PBE predicts that Li2PtGa in F-43m has a modulus of elasticity in shear of 32 GPa and a modulus of elasticity in tension of 84 GPa.
PBE predicts that ZrCo3B2 in P6/mmm has a modulus of elasticity in shear of 135 GPa and a modulus of elasticity in tension of 343 GPa.
PBE predicts that rhombohedral YOF has a modulus of elasticity in shear of 61 GPa and a modulus of elasticity in tension of 159 GPa.
r²SCAN predicts that MgHf$_3$Re$_2$ in P4/mmm, No. 123 has a modulus of elasticity in shear of 67 GPa and a modulus of elasticity in tension of 168 GPa.